DFT results

HSE06 hybrid DFT gives interstitial H in amorphous In-Ga-Zn oxide (In:Ga:Zn = 1:3:2) (remark: a learned potential made the glass; not checked against measurements) a σ(E_m,min) over sites, proton hop to another O, q = +1 of 0.23 eV.
r2SCAN+rVV10 gives 2-atom W cluster on H-covered Si(100)-(2×1), each dimer atom bearing one H (lowest-energy structure found, surface reactions included) (remark: this method missed its lab check; it reacts with the surface, and a lower structure may well be missing) a formation energy per atom relative to the bulk metal of 3.08 eV and a mean adsorption energy per atom relative to free atoms (positive = exothermic) of 5.27 eV.
ωB97M-V//ωB97X-D3(BJ) predicts that the gas-phase dissociative electron attachment e⁻ + CoCp(NH3) → CoCp⁻ + NH3 (remark: not checked against measurements; a structure keeps a stray imaginary mode) has a thermochemical onset at 0 K of 0.63 eV.
HISS predicts that O vacancy in the vicinity of the a-SiO₂/a-Hf₀.₅Zr₀.₅O₂ interface (interface 1, depth 2.7 Å into a-Hf₀.₅Zr₀.₅O₂, CN(Hf) = 2, CN(Zr) = 1) (remark: one site in one model; includes a wider rearrangement of the stack; not converged with the cell's size; a lower structure may be missing; the same calculation in HSE06 missed its lab check) has a U_eff = E(q+1) + E(q−1) − 2E(q) at q = +1 of -0.39 eV.